r2SCAN+rVV10 predicts that ordered Sn2.5Ge0.5Sb2 (I4/mmm) has an absorption of a small sphere in water (400 to 700 nm) of 5.3 μm²/μm³ and an absorption of a small sphere in water (700 to 1350 nm) of 1.4 μm²/μm³. r2SCAN predicts that KMo3S3 (P63/m) has an absorption of a small sphere in water (400 to 700 nm) of 4.9 μm²/μm³ and an absorption of a small sphere in water (700 to 1350 nm) of 0.90 μm²/μm³.